Calculated properties

gaseous Al(N(CH3)2)2(CH3), 10 Pa partial pressure, N₂ buffer gas at 100 Pa
functional: unimolecular rate theory on CCSD(T)//PBE0-D3(BJ)
remark: the same calculation in ωB97M-V missed its lab check on main-group rates
log10 of the total one-step unimolecular decomposition rate in s⁻¹ (400 °C): -0.7

gaseous CH3CH2NH2, 10 Pa partial pressure, N₂ buffer gas at 100 Pa
functional: unimolecular rate theory on PBE0-D3(BJ)
remark: the same calculation in ωB97M-V missed its lab check on main-group rates
log10 of the total one-step unimolecular decomposition rate in s⁻¹ (100 °C): -25.3
log10 of the total one-step unimolecular decomposition rate in s⁻¹ (200 °C): -17.1
log10 of the total one-step unimolecular decomposition rate in s⁻¹ (300 °C): -11.5
log10 of the total one-step unimolecular decomposition rate in s⁻¹ (400 °C): -7.4
temperature at which the total one-step unimolecular decomposition rate reaches 0.01 s⁻¹: 605 °C